According to r2SCAN+rVV10//rev-vdW-DF2, the reaction IrCp(CO)2* + O* → Ir(cyclo[CCHCHCHCH])(CO)2* + OH* on Ir(211) precovered with 7.7 O per nm² (1.82 nm² of surface per periodic cell) (remark: the same calculation in rev-vdW-DF2 missed its lab check on clean surfaces' barriers; the clean surface's cell may differ in width) has a ΔΔE_TS (covered − clean, each vs. gas phase) of 3.00 eV.